Computed values

- monoclinic YLuSi2O7 (space group C2), neutral Si vacancy, supercell size: 33 atoms, reference: pure elements: r2SCAN (remark: doubtful: it includes the strain energy of another functional's geometry) defect formation energy 16.1 eV